Formula & Space group & Functional & Remark & Result \\
\hline
Ag$_{2}$HgSnSe$_{2}$S$_{2}$ & C2 & HSE06 & - & highest Γ-point phonon frequency without LO–TO splitting (HSE06) 333 cm^-1; HSE06 I$_{IR}$ of the most intense line 347 km/mol per formula unit; summed intensity of all IR-active modes per unit volume with the HSE06 hybrid functional 8.44 km/mol per Å³; HSE06 IR intensity ratio I$_{max}$/ΣI 19 % \\
NaDyCu$_{6}$O$_{8}$ & Pm$\bar{3}$ & HSE06 & - & highest Γ-point phonon frequency without LO–TO splitting (HSE06) 603 cm^-1; HSE06 I$_{IR}$ of the most intense line 3779 km/mol per formula unit; summed intensity of all IR-active modes per unit volume with the HSE06 hybrid functional 44.65 km/mol per Å³; HSE06 IR intensity ratio I$_{max}$/ΣI 50 % \\
K$_{3}$BS$_{3}$ & P2$_{1}$/c & HSE06 & - & highest Γ-point phonon frequency without LO–TO splitting (HSE06) 852 cm^-1; HSE06 Raman efficiency of the most intense line between 150 and 450 cm⁻¹ 5.7 10⁻⁹ per cm and steradian; total Raman scattering efficiency in the 150–450 cm⁻¹ range (HSE06, LO modes excluded) 10.8 10⁻⁹ per cm and steradian; area of the most intense Raman band in the 150–450 cm⁻¹ range as a percentage of the full-spectrum area (HSE06) 2 %; position of the strongest Raman peak between 150 and 450 cm⁻¹ (HSE06) 269 cm^-1 \\
CuCd$_{2}$GaS$_{4}$ & Cm & HSE06 & - & highest Γ-point phonon frequency without LO–TO splitting (HSE06) 353 cm^-1; HSE06 I$_{IR}$ of the most intense line 406 km/mol per formula unit; summed intensity of all IR-active modes per unit volume with the HSE06 hybrid functional 10.80 km/mol per Å³; HSE06 IR intensity ratio I$_{max}$/ΣI 20 %; strongest IR-active phonon frequency from the HSE06 hybrid functional 262 cm^-1 \\
O'3-NaNiO2 & C2/m & HSE06 & - & highest Γ-point phonon frequency without LO–TO splitting (HSE06) 638 cm^-1; HSE06-calculated scattering efficiency S of the strongest Raman band above 50 cm⁻¹ 562.3 10⁻⁹ per cm and steradian; total Raman scattering efficiency above 50 cm⁻¹ (HSE06, LO modes excluded) 673.3 10⁻⁹ per cm and steradian; strongest-peak-to-total Raman area ratio A$_{peak}$/A$_{total}$ (HSE06) 84 %; dominant Raman peak frequency from the HSE06 hybrid functional 607 cm^-1 \\
Ba$_{4}$InNbO$_{8}$ & Cmmm & HSE06 & - & highest Γ-point phonon frequency without LO–TO splitting (HSE06) 784 cm^-1; HSE06 I$_{IR}$ of the most intense line 2985 km/mol per formula unit; summed intensity of all IR-active modes per unit volume with the HSE06 hybrid functional 59.51 km/mol per Å³; HSE06 IR intensity ratio I$_{max}$/ΣI 22 %; strongest IR-active phonon frequency from the HSE06 hybrid functional 340 cm^-1 \\
Cu$_{2}$ZnSiTe$_{2}$Se$_{2}$ & C2 & HSE06 & - & highest Γ-point phonon frequency without LO–TO splitting (HSE06) 398 cm^-1; HSE06 I$_{IR}$ of the most intense line 282 km/mol per formula unit; summed intensity of all IR-active modes per unit volume with the HSE06 hybrid functional 6.82 km/mol per Å³; HSE06 IR intensity ratio I$_{max}$/ΣI 21 % \\
BaAu$_{2}$SiS$_{4}$ & I222 & HSE06 & - & highest Γ-point phonon frequency without LO–TO splitting (HSE06) 512 cm^-1; HSE06 Raman efficiency of the most intense line between 150 and 450 cm⁻¹ 593.3 10⁻⁹ per cm and steradian; total Raman scattering efficiency in the 150–450 cm⁻¹ range (HSE06, LO modes excluded) 1197.6 10⁻⁹ per cm and steradian; area of the most intense Raman band in the 150–450 cm⁻¹ range as a percentage of the full-spectrum area (HSE06) 39 %; position of the strongest Raman peak between 150 and 450 cm⁻¹ (HSE06) 322 cm^-1 \\
Mg3NiO4 & Pm-3m & HSE06 & - & highest Γ-point phonon frequency without LO–TO splitting (HSE06) 542 cm^-1; HSE06 I$_{IR}$ of the most intense line 2685 km/mol per formula unit; summed intensity of all IR-active modes per unit volume with the HSE06 hybrid functional 64.00 km/mol per Å³; HSE06 IR intensity ratio I$_{max}$/ΣI 57 %; strongest IR-active phonon frequency from the HSE06 hybrid functional 414 cm^-1 \\
NaGdSe$_{2}$ & R$\bar{3}$m & HSE06 & - & highest Γ-point phonon frequency without LO–TO splitting (HSE06) 187 cm^-1; HSE06 I$_{IR}$ of the most intense line 615 km/mol per formula unit; summed intensity of all IR-active modes per unit volume with the HSE06 hybrid functional 8.74 km/mol per Å³; HSE06 IR intensity ratio I$_{max}$/ΣI 67 %; strongest IR-active phonon frequency from the HSE06 hybrid functional 131 cm^-1 \\
SrBiBS$_{4}$ & C2/m & HSE06 & relaxed again to a c axis 15% longer than its try's & highest Γ-point phonon frequency without LO–TO splitting (HSE06) 901 cm^-1; HSE06-calculated scattering efficiency S of the strongest Raman band above 50 cm⁻¹ 1248.7 10⁻⁹ per cm and steradian; total Raman scattering efficiency above 50 cm⁻¹ (HSE06, LO modes excluded) 5152.3 10⁻⁹ per cm and steradian; strongest-peak-to-total Raman area ratio A$_{peak}$/A$_{total}$ (HSE06) 24 % \\
MgZrO$_{3}$ & R3c & HSE06 & - & highest Γ-point phonon frequency without LO–TO splitting (HSE06) 752 cm^-1; HSE06-calculated scattering efficiency S of the strongest Raman band above 50 cm⁻¹ 34.1 10⁻⁹ per cm and steradian; total Raman scattering efficiency above 50 cm⁻¹ (HSE06, LO modes excluded) 240.9 10⁻⁹ per cm and steradian; strongest-peak-to-total Raman area ratio A$_{peak}$/A$_{total}$ (HSE06) 14 % \\
LiCaBi & Pnma & HSE06 & - & highest Γ-point phonon frequency without LO–TO splitting (HSE06) 343 cm^-1; HSE06-calculated scattering efficiency S of the strongest Raman band above 50 cm⁻¹ 2658.4 10⁻⁹ per cm and steradian; total Raman scattering efficiency above 50 cm⁻¹ (HSE06, LO modes excluded) 5914.4 10⁻⁹ per cm and steradian; strongest-peak-to-total Raman area ratio A$_{peak}$/A$_{total}$ (HSE06) 45 %; dominant Raman peak frequency from the HSE06 hybrid functional 253 cm^-1 \\
SrNi$_{2}$(PO$_{4}$)$_{2}$ & P$\bar{1}$ & HSE06 & - & highest Γ-point phonon frequency without LO–TO splitting (HSE06) 1167 cm^-1; HSE06-calculated scattering efficiency S of the strongest Raman band above 50 cm⁻¹ 32.8 10⁻⁹ per cm and steradian; total Raman scattering efficiency above 50 cm⁻¹ (HSE06, LO modes excluded) 150.7 10⁻⁹ per cm and steradian; strongest-peak-to-total Raman area ratio A$_{peak}$/A$_{total}$ (HSE06) 22 %; dominant Raman peak frequency from the HSE06 hybrid functional 970 cm^-1 \\
Ag$_{2}$AlBS$_{4}$ & I$\bar{4}$ & HSE06 & - & highest Γ-point phonon frequency without LO–TO splitting (HSE06) 633 cm^-1; HSE06 Raman efficiency of the most intense line between 150 and 450 cm⁻¹ 243.4 10⁻⁹ per cm and steradian; total Raman scattering efficiency in the 150–450 cm⁻¹ range (HSE06, LO modes excluded) 398.0 10⁻⁹ per cm and steradian; area of the most intense Raman band in the 150–450 cm⁻¹ range as a percentage of the full-spectrum area (HSE06) 32 %; position of the strongest Raman peak between 150 and 450 cm⁻¹ (HSE06) 305 cm^-1 \\
SbSiTe3 & R-3 & HSE06+D3 & relaxed again to a volume 8% smaller than its try's & highest Γ-point phonon frequency without LO–TO splitting (HSE06) 522 cm^-1; HSE06 IR intensity ratio I$_{max}$/ΣI 48 %; HSE06 I$_{IR}$ of the most intense line 1070 km/mol per formula unit; summed intensity of all IR-active modes per unit volume with the HSE06 hybrid functional 15.01 km/mol per Å³; strongest IR-active phonon frequency from the HSE06 hybrid functional 90 cm^-1 \\
Sr3V2O8 & R-3m & HSE06 & - & highest Γ-point phonon frequency without LO–TO splitting (HSE06) 926 cm^-1 \\
gamma-CuMoO$_{4}$ & - & HSE06 & - & highest Γ-point phonon frequency without LO–TO splitting (HSE06) 1031 cm^-1; HSE06-calculated scattering efficiency S of the strongest Raman band above 50 cm⁻¹ 263.1 10⁻⁹ per cm and steradian; total Raman scattering efficiency above 50 cm⁻¹ (HSE06, LO modes excluded) 1646.8 10⁻⁹ per cm and steradian; strongest-peak-to-total Raman area ratio A$_{peak}$/A$_{total}$ (HSE06) 16 %; dominant Raman peak frequency from the HSE06 hybrid functional 1031 cm^-1 \\
Li$_{5}$Cu$_{2}$Fe$_{5}$O$_{12}$ & C2 & HSE06 & - & highest Γ-point phonon frequency without LO–TO splitting (HSE06) 669 cm^-1; HSE06 I$_{IR}$ of the most intense line 2564 km/mol per formula unit; summed intensity of all IR-active modes per unit volume with the HSE06 hybrid functional 87.43 km/mol per Å³; HSE06 IR intensity ratio I$_{max}$/ΣI 13 % \\
Ca$_{3}$IrO$_{6}$ & R$\bar{3}$ & HSE06 & - & highest Γ-point phonon frequency without LO–TO splitting (HSE06) 759 cm^-1; HSE06 I$_{IR}$ of the most intense line 2693 km/mol per formula unit; summed intensity of all IR-active modes per unit volume with the HSE06 hybrid functional 69.50 km/mol per Å³; HSE06 IR intensity ratio I$_{max}$/ΣI 28 % \\
Mg$_{6}$VO$_{8}$ & Fm$\bar{3}$m & HSE06 & - & highest Γ-point phonon frequency without LO–TO splitting (HSE06) 676 cm^-1; HSE06 I$_{IR}$ of the most intense line 5028 km/mol per formula unit; summed intensity of all IR-active modes per unit volume with the HSE06 hybrid functional 69.34 km/mol per Å³; HSE06 IR intensity ratio I$_{max}$/ΣI 49 %; strongest IR-active phonon frequency from the HSE06 hybrid functional 400 cm^-1 \\